## ordered PtSi0.5Ge1.5 (P3m1, No. 156)
HSE06 results
electronic density of states near the Fermi level (within about 0.2 eV): 0.287 states/eV per atom

## Pb2S3 (R-3m, No. 166)
r²SCAN+rVV10 results
electronic density of states near the Fermi level (within about 0.2 eV): 0.461 states/eV per atom

## Ge6SiC (P3m1, No. 156), biaxial ε_∥ = +1.5%, (0001) plane
GFN1-xTB (tight binding) results
electronic density of states near the Fermi level (within about 0.2 eV): 0.145 states/eV per atom
strain energy: 5.303 meV per atom
average of the two in-plane principal stresses (tension taken as positive): 2.527 GPa

## Y2InN (P63/mmc, No. 194)
r²SCAN results
electronic density of states near the Fermi level (within about 0.2 eV): 0.520 states/eV per atom

## rock salt GaTe (Fm-3m, No. 225), -1% strain applied along the [111] axis
LDA results
electronic density of states near the Fermi level (within about 0.2 eV): 0.378 states/eV per atom
avg. Fermi velocity v_F: 12.02 10⁵ m/s
strain energy: 0.365 meV per atom
uniaxial stress (+ tensile, − compressive): -0.513 GPa

## MnPd2Ga (Fm-3m, No. 225)
rSCAN results
electronic density of states near the Fermi level (within about 0.2 eV): 0.430 states/eV per atom
avg. Fermi velocity v_F: 7.645 10⁵ m/s
spin polarisation in the vicinity of the Fermi level: -18.17 %
maximum site-projected spin moment: 4.091 μB

## VTe2 (P-3m1, No. 164)
mBEEF results
remark: doubtful: the cells may be in different spin or electronic states, so their differences needn't come from the stated change
electronic density of states near the Fermi level (within about 0.2 eV): 0.622 states/eV per atom
avg. Fermi velocity v_F: 2.978 10⁵ m/s
spin polarisation in the vicinity of the Fermi level: 65.17 %
maximum site-projected spin moment: 1.804 μB

## Ti5W4 (P-3m1)
r²SCAN+SOC results
electronic density of states near the Fermi level (within about 0.2 eV): 1.247 states/eV per atom

## Ti4TaRh3 (P4/mmm, No. 123), cell parameters taken from Ti4TaCu3
r²SCAN results
electronic density of states near the Fermi level (within about 0.2 eV): 0.964 states/eV per atom

## Mg4Cu2In (R-3m)
HSE06 results
remark: doubtful: the k-mesh, or the interpolation on it, may be too coarse
electronic density of states near the Fermi level (within about 0.2 eV): 0.302 states/eV per atom

## Lu4Ir2AgAuC2 (I4/mmm), +2.25% shear strain between [100] and [001]
PBEsol results
electronic density of states near the Fermi level (within about 0.2 eV): 0.275 states/eV per atom
strain energy: 1.346 meV per atom
tangential stress: 1.095 GPa

## Ti3ZnGa3Ge2 (P-62m)
HSE12 results
electronic density of states near the Fermi level (within about 0.2 eV): 0.312 states/eV per atom

## SnHf3CGe3 (P3m1, No. 156)
WC results
electronic density of states near the Fermi level (within about 0.2 eV): 0.204 states/eV per atom

## corundum V2O3 (R-3c), -1% biaxial strain in the (11-20) plane
optB88-vdW results
electronic density of states near the Fermi level (within about 0.2 eV): 0.309 states/eV per atom
spin polarisation in the vicinity of the Fermi level: 37.20 %
maximum site-projected spin moment: 1.017 μB
measured: unstrained V2O3 (R-3c): ordered moment 1.2 μB (for V)

## Hf3Ti2In (Cmmm, No. 65)
PBEsol results
electronic density of states near the Fermi level (within about 0.2 eV): 1.227 states/eV per atom
VRH shear modulus G: 45.65 GPa
E_VRH: 120.4 GPa
Poisson's ratio (Hill): 0.319
polycrystalline longitudinal sound velocity: 4.051 km/s
speed of sound (shear waves, polycrystal): 2.088 km/s

## Mn2N (P63/mmc), +1.2% biaxial strain in the (0001) plane
LDA results
electronic density of states near the Fermi level (within about 0.2 eV): 0.824 states/eV per atom